crystal	space group	case	method	remark	result
tungsten	Pm-3n	interstitial iridium diffusion	r2SCAN	-	Bader charge on Ir in the most stable configuration -1.47 e; magnetic moment of Ir in the lowest-energy state 0 Bohr magnetons; relaxation volume in the lowest-energy state 23.5 Å3; closest Ir-W contact in the lowest-energy structure 2.35 angstrom
the reaction Ir(acac)3* → Ir(acac)2* + acac* on Ir(211) precovered with 5.5 CH3 per nm²	-	1.82 nm² cell, acac: acetylacetonate	optB88-vdW//rev-vdW-DF2	the same calculation in rev-vdW-DF2 missed its lab check on clean surfaces' barriers; the clean surface's value is doubtful	transition-state destabilisation relative to the clean surface, both energies referenced to the gas (positive = less stable) 3.30 eV
Al$_{4}$Sb$_{3}$As	P-43m	cobalt interstitial, ordered alloy	r2SCAN+rVV10	a lower state may be missing	no. of unpaired electrons for defect charge +1 2; no. of unpaired electrons for defect charge 0 3; Co local moment for q = +1 (PAW sphere) 1.83 Bohr magnetons; Co local moment for q = 0 (PAW sphere) 1.97 Bohr magnetons
Hf(CH$_{3}$)$_{2}$(a) + H(a) → Hf(CH$_{3}$)(a) + CH$_{4}$(a) step on the Si termination of HfSi(210) (axis lengths b < c < a)	-	-	harmonic transition-state theory on optB88-vdW//rev-vdW-DF2	the same calculation in rev-vdW-DF2 missed its lab check on barriers; the saddle is only one stage's, and another may be higher; a lower minimum lies just before the saddle; DFT didn't follow the whole path	log10 k$_{fwd}$ (s⁻¹ per site, unit coverages) at 200 °C 2.1; log10 k$_{fwd}$ (s⁻¹ per site, unit coverages) at 300 °C 4.0; log10 k$_{fwd}$ (s⁻¹ per site, unit coverages) at 400 °C 5.3
fluorinated (-111) facet of m-HfO$_{2}$ (θ_F = 18.3 nm⁻²)	-	surface Hf atom (bonded to 3 O and 4 F, and to C of the adsorbate; 2.2 Å below the adsorbate-free surface's top heavy atom) beside intact adsorbed AlEt3, surface coverage 0.76 nm⁻²	r2SCAN+rVV10	the surface is metastable, as it has a lower form; partly dissociated, with a bond stretched by over 18%; a bond of the surface opens	d$_{min}$(Hf–O) 1.97 angstrom; length of the longest hafnium–oxygen bond 2.24 angstrom; d$_{min}$(Hf–F) 2.16 angstrom; length of the longest hafnium–fluorine bond 2.42 angstrom; Hf–C bond length to the adsorbate 2.32 angstrom
amorphous In-Zn oxide (In:Zn = 1:3)	-	Zn atom (bonded to 4 O; 2.35 Å from the defect) at interstitial H (charge +1; as a hydroxyl; nearest metals Zn at 2.3 Å, Zn at 2.5 Å, In at 2.6 Å, In at 2.9 Å and Zn at 2.9 Å)	r2SCAN	such values missed their lab check; a learned potential made the glass; includes a lasting rearrangement of the glass	⁶⁷Zn quadrupolar coupling constant C_Q 25.5 MHz; EFG asymmetry parameter η 0.42
bare (0001)-oriented cobalt surface	-	C atom (in C6H14N; bonded to 3 H and C; one of 4 alike) of the adsorbed product of the step SiH3(NiPr2) → SiH3* + NiPr2*, surface coverage 1.19 nm⁻²	r2SCAN on r2SCAN+rVV10 geometries	the product may have lower forms	Q$_{Bader}$ of C (ground state) 0.00 e; Bader charge of C with the core hole (hole charge included) -1.08 e; Bader electron gain ΔN of the adsorbate in response to core ionization (overestimates the transferred charge) 0.58; max–min spread in initial-state C 1s chemical shifts among like atoms 0.13 eV
bare Mo(110)	-	surface Mo atom (bonded to 10 Mo, and to 2 C and Ru of the adsorbate; 0.1 Å above the adsorbate-free surface's top heavy atom) beside intact adsorbed Ru(EtCp)2, coverage 0.89 per nm²	r2SCAN ΔSCF on r2SCAN+rVV10 geometries	its lab check passed, but had no case like this; partly dissociated, with a bond stretched by over 18%	Mo 3d5/2 BE (vs. E$_{F}$, one-point calibration to experiment) 228.14 eV; molybdenum 3d5/2 core-electron binding energy shift (ΔCEBE) from the same level in the substrate 0.25 eV; Mo 3d5/2 BE shift from the substrate line (initial-state part only) 0.30 eV; final-state (screening) contribution to the Mo 3d5/2 binding energy shift from the substrate line -0.05 eV
SiO$_{2}$(101) (α-cristobalite, single SiOH: 4.9 nm⁻²)	-	C atom (in C7H9MgO3; bonded to H and 2 C; C-C 1.37 to 1.44 Å) of the adsorbed product of the step O-Mg(EtCp)* + O3 → O-Mg(EtCpO3)* (earlier: Mg(EtCp)2 binds at O-H and loses EtCp as EtCpH), surface coverage 0.61 nm⁻²	PBEsol ΔSCF on r2SCAN+rVV10 geometries	its lab check passed, but had no case like this; the product may have lower forms	E$_{B}$(C 1s) (adsorbate-free surface E$_{vac}$ = 0, calibrated to one experimental line) 290.07 eV
H_i near the Al$_{2}$O$_{3}$/In$_{0.5}$Ga$_{0.5}$As(110) interface	-	0.1 Å into the In0.5Ga0.5As from interface 2, the lower (110) face of In0.5Ga0.5As against Al2O3, bonded to 1 As at charge +1, bonded to 1 Ga at charge -1	HSE06	one site in one model; this method missed its lab check	isotropic part of the 75As hyperfine tensor at the atom with the largest spin, charge state 0 9.1 MHz
a-InGaZnO (In:Ga:Zn = 3:1:1)	-	O atom (bonded to 4 In; 3.45 Å from the defect) at an O vacancy (charge 0; the missing O was bonded to 2 In and 2 Zn; nearest metals Zn at 1.4 Å, Zn at 1.5 Å, In at 2.4 Å, In at 2.6 Å and Zn at 3.6 Å)	r2SCAN	such values missed their lab check; a learned potential made the glass	¹⁷O C_Q 3.73 MHz; EFG asymmetry parameter η 0.66
one Cl atom replacing one O atom in a-InGaZnO$_{4}$ cooled at a rate of 270 K ps⁻¹	-	O site with d(O–Ga) = 1.82 Å and d(O–In) = 2.14, 2.32 Å in the defect-free cell	DD-PBE0	a learned potential made the glass; not checked against measurements; one site in one model; one of its charges may have a lower form; includes a lasting rearrangement of the glass	E$_{c}$ − ε(+/−) -0.13 eV